Compound, Space group, Theory, Calculated least direct gap [eV]
LiSrP, Pnma, HSE, 1.89
Bi3AsTe3Se3, P3m1, r2SCAN+D4, 0.95
lithium beryllium antimonide (LiBeSb), No. 186, HSE, 1.77
cesium copper oxide (CsCuO), No. 63, HSE, 2.26